- Ca2TaO3 (Immm), at 8 GPa: r2SCAN meta-GGA density of states within about 0.2 eV of the Fermi energy 0.367 states/eV per atom
- tetragonal SrAuAl$_2$Ge (I4mm, #107): r2SCAN meta-GGA density of states within about 0.2 eV of the Fermi energy 0.238 states/eV per atom
- cubic Ru$_2$NiAl (Fm$\bar{3}$m, #225), -0.5% biaxial strain in the (001) plane: r2SCAN meta-GGA density of states within about 0.2 eV of the Fermi energy 1.089 states/eV per atom, average electron speed at the Fermi level 2.818 10⁵ m/s, strain energy E$_s$ 0.588 meV per atom, average in-plane stress (σ$_{xx}$ + σ$_{yy}$)/2 (tensile > 0) -1.279 GPa
- ScAu6Zn (P4/mmm): MGGAC density of states within about 0.2 eV of the Fermi energy 0.395 states/eV per atom